- orthorhombic barium metaniobate (BaNb$_2$O$_6$) (Pbcn, #60): DFT (r2SCAN) magnetic moment 0.0 μB per atom
- tetragonal CoNiBe$_2$ (P4/mmm, #123): DFT (r2SCAN) magnetic moment 0.0 μB per atom
- OsAsSe (P21/c): r2SCAN+rVV10 magnetic moment 0.0 μB per atom
- rhombohedral tribarium diarsenate (Ba$_3$(AsO$_4$)$_2$) (R$\bar{3}$m, #166): DFT (r2SCAN) magnetic moment 0.0 μB per atom
- tetragonal Hf$_3$Ti$_2$GeO$_{12}$ (I4$_1$/a, #88): DFT (r2SCAN) magnetic moment 0.0 μB per atom
- MnSn4 (Im-3m): DFT (r2SCAN) magnetic moment 0.8 μB per atom
- orthorhombic CaV$_2$O$_4$ (Fddd, #70): r2SCAN+U magnetic moment 0.0 μB per atom
- Sc5As4Te (Immm): DFT (r2SCAN) magnetic moment 0.0 μB per atom